Q: What does HSE06-D3(BJ)//r2SCAN+rVV10 give for the reaction Zn-O-H* + SiH(NMe2)3 → Zn-O-SiH(NMe2)2* + HNMe2 (next cycle's ligand exchange; following O-H* + ZnMe2 → O-ZnMe* + CH4 and then O-ZnMe* + H2O → O-Zn(OH)* + CH4; the grafted Zn is bonded to one O and one OH of the surface) on α-cristobalite SiO2(101) at a hydroxyl coverage of 4.9 nm⁻² (one OH per silanol Si) (1.63 nm² cell) (remark: r2SCAN+rVV10 missed its lab check on barriers; a higher saddle may lie on the way; the barrier may be largely the molecule's release from another site; the by-product is still bonded; the reference surface relaxed to a lower form)?
A: The reverse barrier (from the adsorbed products) is 0.06 eV.

Task: estimate the LAK on r2SCAN geometries result for an In atom (bonded to 5 O; 3.92 Å from the defect) at interstitial H (charge +1; as a hydroxyl; nearest metals In at 2.6 Å, In at 2.6 Å, In at 2.9 Å, In at 3.4 Å and In at 3.5 Å) in amorphous InZnO_x (In/Zn = 2/1) (remark: such values missed their lab check, which had only other elements; a learned potential made the glass).
Answer: quadrupole coupling C_Q of ¹¹⁵In 244 MHz

Task: estimate the r2SCAN+rVV10 result for a gain peak (mostly the N-H stretch of weakly hydrogen-bonded NH bonded to two Si) in the infrared difference spectrum (after less before, reacting groups only, field normal to the surface, 20 cm-1 line width) of the step N-H* + HfCl4 → N-HfCl3* + HCl on β-Si3N4(0001) with NH2 and NH coverages of 6.0 and 6.0 nm⁻² (1.5 nm² cell) (remark: not checked against measurements; the product may have lower forms).
Answer: infrared intensity gained (per cell, as that of one line of the same height) 13 km/mol

Q: What does r2SCAN meta-GGA give for La on Ni's site in Ni2Al3 [P-3m1] (rich limits set by the pure elements or spontaneous vacancies, ignoring other compounds) (remark: not checked against measurements)?
A: The solution energy (Ni-rich, La from bulk La) is 3.14 eV and the solution energy (Al-rich, La from bulk La) is 1.54 eV.

Q: What does HSE06 hybrid DFT give for an interstitial Ru atom in zinc-blende AlAs [F-43m] (in the lowest form on its migration path) (remark: not checked against measurements)?
A: The relaxation volume (charge 0) is 5.5 Å³.

Task: estimate the HSE06 (partly with r2SCAN force constants) + T-matrix and Boltzmann transport result for Be on Ga's site in beta-Ga2O3 [C2/m] (tetrahedral Ga site, charge +1, no free-carrier scattering, 1e20 defects/cm³) (remark: the same calculation in r2SCAN missed its lab check on dopants that give free carriers; the defect's scattering is probably a little low).
Answer: mean phonon-defect scattering rate (1.5 THz) 7.3 ns⁻¹, mean phonon-defect scattering rate (2 THz) 37 ns⁻¹, mean phonon-defect scattering rate (3 THz) 96 ns⁻¹, mean phonon-defect scattering rate (4 THz) 95 ns⁻¹ and mean phonon-defect scattering rate (6 THz) 110 ns⁻¹

Task: estimate the DD-r2SCAN result for a substitutional Fe impurity at the Zr site in baddeleyite (ZrO2) (net spin 6 μB at charge +2 and 5 μB at charge +1) (remark: such values missed their lab check).
Answer: effective phonon energy (charge +2, along the +2/+1 configuration coordinate) 35 meV, relaxation energy (charge +1, from the geometry of charge +2) 1.28 eV, Huang Rhys factor (charge +1, from the geometry of charge +2) 29, effective phonon energy (charge +1, along the +2/+1 configuration coordinate) 39 meV and emission width at 0 K (electron capture at charge +2) 0.57 eV

Q: What does HSE06 ΔSCF on r2SCAN+rVV10 geometries give for an F atom (in F4S; bonded to S; F-S 1.58 Å) of reacted SF6 (split into F4S (on La) and 2 × F (on La)) on bare hexagonal La2O3(0001) surface (coverage 0.83 per nm²) (remark: not checked against measurements; other products may be lower; a little less sure, as it converged slowly)?
A: The core-level F 1s binding-energy shift (relative to F bonded to S in gaseous SF6) is -2.02 eV.

Task: estimate the ωB97M-V/SMD//B3LYP-D4 with no outer waters result for the aqueous conversion of [Co(C2H3N3)2(H2O)4]³⁺ (octahedral, singlet, ligand bound by 2 ring N, protonated at ring N ×2) to [Co(C2H3N3)(C2H4N3)(OH)(H2O)3]³⁺ (octahedral, quintet, ligand bound by 2 ring N, protonated at ring N ×3) (balanced by liquid water; ligand, in any protonation state: 1,2,4-triazole) (remark: not checked against measurements).
Answer: standard Gibbs energy change at 25 °C 69.9 kJ/mol

Task: estimate the HSE06 hybrid DFT result for Mo on C's site in C [Fd-3m] (charge +2, Mo relaxed off the site) (remark: from a small supercell, whose images affect the defect strongly).
Answer: on-site force constant of Mo (softest direction) 37.4 eV/Å², on-site force constant of Mo (intermediate direction) 69.0 eV/Å² and on-site force constant of Mo (stiffest direction) 69.0 eV/Å²

Q: What does HSE06 hybrid DFT give for Mg on Al's site next to Mg on Al's site in wurtzite AlN [P63mc] (charge +1, spin 3/2, about C1 symmetry, nucleus: Mg with 4 N at 1.97 to 2.12 Å, part of the defect, 2.09 Å from the atom with the most spin) (remark: the isotropic part lacks core polarization)?
A: The principal ²⁵Mg hyperfine value (smallest in size) is 5.09 MHz, the principal ²⁵Mg hyperfine value (middle in size) is 6.09 MHz and the principal ²⁵Mg hyperfine value (largest in size) is 7.95 MHz.

Task: estimate the rev-vdW-DF2 result for Al(CH3)2Cl adsorbed on Al-terminated RuAl(100) precovered with 1.9 dmbd per nm² (1.61 nm² cell, dmbd: 2,3-dimethylbutadiene) (remark: this method missed its lab check on clean surfaces).
Answer: adsorption energy (negative if bound) -1.59 eV

Task: estimate the PBEsol at r2SCAN's lattice result for the vacancy-H pair (V_{O}–H_{i}) in C-type Sc2O3 (charge -1, C1 symmetry, local vibrational mode: the highest of 3).
Answer: harmonic wavenumber (80-site cell, one k-point) 1442 cm-1

Q: What does PBE0-D3(BJ)//ωB97X-D3(BJ) give for the gas-phase protolysis Mo(CH2CHCH2)Cp(CO)2 + H2O2 → Mo(OOH)Cp(CO)2 + CH3CHCH2 (remark: the same calculation in ωB97M-V missed its lab check on transition metals' reaction enthalpies)?
A: The reaction enthalpy at 298 K is 39.5 kJ/mol.

Q: What does LAK on r2SCAN geometries give for an O atom (bonded to 1 In and 2 Ga at 1.85 to 2.32 Å) in amorphous In-Ga-Zn oxide (In:Ga:Zn = 1:3:2) (defect-free, quenched sample 6) (remark: such values missed their lab check; a learned potential made the glass)?
A: The quadrupole coupling C_Q of ¹⁷O is 5.45 MHz.

Q: What does r2SCAN+rVV10 give for an unsupported (0001) nanosheet of 7 cation layers taken from the wurtzite polymorph of AlN (P6_3mc) (2×2 cell, with 3 × (OH⁻ added on the positive face and H⁺ added on the negative face), doped with 1 In for Al per 33 Å² cell, dopants in the middle layers) (remark: not checked against measurements)?
A: The mean change on doping in the bond vectors of cation layer 1 (counted from the polarization's positive face) is 0.01 Å, the mean change on doping in the bond vectors of cation layer 2 (counted from the polarization's positive face) is 0.02 Å, the mean change on doping in the bond vectors of cation layer 3 (counted from the polarization's positive face) is 0.07 Å, the mean change on doping in the bond vectors of cation layer 4 (counted from the polarization's positive face) is 0.11 Å, the mean change on doping in the bond vectors of cation layer 5 (counted from the polarization's positive face) is 0.05 Å and the mean change on doping in the bond vectors of cation layer 6 (counted from the polarization's positive face) is 0.01 Å.